With SevenNet-l3i5 (machine-learned potential), we obtain for Y2NBr3 [Ibam, #72] (at 3 GPa) a volume of 24 Å³/atom.